NiCoHfSi2 in I-4m2, #119, (100) face, thickness t = 5.5 Å by GGA-PBEsol => net spin moment 0.1 μB per atom
ordered Ga0.5Al0.5Bi in P-4m2, #115 by r²SCAN0 (remark: doubtful: the k-mesh, or the interpolation on it, may be too coarse) => calculated E_gap 0.5 eV
marcasite-type osmium diphosphide, (010) face, thickness t = 14.7 Å by HSE => calculated E_g^dir 1.323 eV
Mo4Se7S, neutral Mo vacancy (next to 6 Se) in a sheet, 36-atom cell by HSE (remark: doubtful) => E_vac − E_VBM 5.3 eV
TaWS2Se2 in P3m1 by r²SCAN+rVV10 => electronic DOS in a window of about ±0.4 eV centered on the Fermi energy 0.333 states/eV per atom
chromium oxide bromide, nanosheet by PBE+U => CBM depth below vacuum 4.7 eV
Sb2SSeTe in R3m, #160, nanosheet, 2 monolayers by r²SCAN+D3(BJ) (remark: doubtful) => CBM depth below vacuum 5.6 eV
titanium(II) selenide in Pnma, #62, Sn_Ti center, 25% Sn-doped by DFT-LDA => electronic DOS in a window of about ±0.4 eV centered on the Fermi energy 0.681 states/eV per atom
Si5PC2 in P1, #1, intermediate pair by PET-OMAD-S (machine-learned potential) => E_int of the pair (< 0 for attraction) -0.211 eV
diantimony tritelluride, nanosheet by HSE => calculated max. energy gap near E_F 1.043 eV, calculated HOMO-LUMO energy gap ΔE_HL 1.043 eV
LiI in Fm-3m, (110) surface, 4.3 Å film by PBEsol+D3(BJ) => CBM depth below vacuum 2.1 eV [expt.: LiI (Fm-3m): electron affinity = 1.4 eV]
AlGa2P3 in P3m1, #156, Sn_Ga center (site 1 of 2), 1 in every 8 substituted by SevenNet-0 (machine-learned potential) => substitution energy E_sub 0.8 eV
MnCrAs2, (010) thin film, ~12 Å thick, indexed on the ordered crystal's axes, outermost Cr replaced by Mo by GGA-PBE => electronic DOS in a window of about ±0.2 eV centered on the Fermi energy 0.761 states/eV per atom, spin polarization near the Fermi level 8.00 %, maximum spin magnetic moment on a single atom 1.969 μ_B
Co6MgSi4Ge2 in P3m1, #156 by GGA-PBEsol (remark: doubtful: the cell and its end members may not have kept one structure) => ΔH_mix relative to MgCo6Ge6 (P6/mmm) and MgCo6Si6 (P6/mmm) 0.276 meV per atom
ordered Al0.25In0.75As in P-43m, #215 by GGA-PBE => atomic volume 28 Å³ per atom
WMoS3Se in P3m1, #156, P_S center (site 3 of 6), 4.17% P-doped by PBE+D3(BJ) => unit-cell edge length a 3.188 Å, cell length c 24.31 Å, mean distance between the dopant and its 3 nearest neighbours 2.421 Å, change in cell volume per atom -0.490 %
9R-ZnS in R3m, (11-20) surface, 3.8 Å film by GGA-PBEsol => calculated E_g^dir 3.064 eV [expt.: bulk ZnS (β, F-43m): band gap = 3.6 eV (0 K)]
Al3PSb2 in I-4m2, #119, Se_P center, 1 in every 5 substituted by GGA-PBEsol => substitution energy E_sub 0.3 eV
GaAlAsSb in Cm by PET-OMat-S (machine-learned potential) => ΔH_f -0.3 eV atom⁻¹
TiHf2Si3O12 in P2, #3 by r²SCAN0 (remark: doubtful: it includes the strain energy of another functional's geometry) => ΔH_mix relative to TiSiO4 (P2) and HfSiO4 (P2) -13.22 meV per atom
Ni2SrAs2 in I4/mmm, #139, (101) face, thickness t = 7.6 Å by RPBE => electron work function 4.1 eV
L12 FePd3, V_Fe^{×} center, in the palladium-rich limit, using a cell of 32 atoms by GGA-PBEsol (remark: doubtful) => ΔE_f 1.0 eV
Ca2Rb4CsAs3 in I4/mmm, #139 by GGA-PBE => bulk modulus B 18 GPa
CuCo in C2/m, #12, (100) face, thickness t = 4.0 Å by PET-OMat-S (machine-learned potential) => surface energy γ 1.7 J/m^2